We ran LDA on the point defect Hf$_\text{Ca}$ (next to 4 As and 6 Pt) in PtCaAs (Pmc2$_1$, No. 26) (1-in-8 replacement) (remark: doubtful: it includes the strain energy of another functional's geometry) and found that its substitution energy is 0.8 eV. When Ir$_3$Cr (Pm$\bar{3}$m, No. 221) is calculated with PBEsol+DMFT, the largest lasting moment of a d shell in the paramagnet is 1.003 μB and the largest instantaneous moment of a d shell is 2.251 μB. We ran rVV10 on P substituting for Se in WMoS3Se (P-3m1) (1 in 6) (remark: doubtful) and found that its net spin moment of the cell is 0.362 μB and its largest spin moment on one atom is 0.058 μB. We ran r2SCAN on a film, in (101) orientation, of AgEuSeF (thickness ~11 Å, S replacing the outermost Se atoms) and found that its density of states within about 0.2 eV of the Fermi level is 1.765 states/eV per atom, its spin polarisation near the Fermi level is 98.97 % and its largest spin moment on one atom is 6.795 μB.